First-principles data

Calculations on rhombohedral PtIn2Te5 [R-3m, No. 166] with r2SCAN+rVV10 yield a net spin moment of 0.00 Bohr magnetons per atom. With r2SCAN+rVV10, we obtain for VCu2Bi [Pm] a net spin moment of 0.01 Bohr magnetons per atom. Calculations on trigonal HfFe4As4 [P-3m1, No. 164] with r2SCAN+rVV10 yield a net spin moment of 0.00 Bohr magnetons per atom. With r2SCAN, we obtain for tetragonal CrCoNiCuH4 [I-4m2, No. 119] a net spin moment of 0.56 Bohr magnetons per atom.